DFT results

Crystal	Symmetry	Method	Theoretical hydrostatic deformation potential of the lowest direct gap (dE/d ln V) [eV]	Logarithmic volume derivative of the magnetic moment	K [GPa]
gallium vanadium oxide (Ga$_2$V$_2$O$_7$)	C2/c, #15	r2SCAN+U	1.10	-0.07	124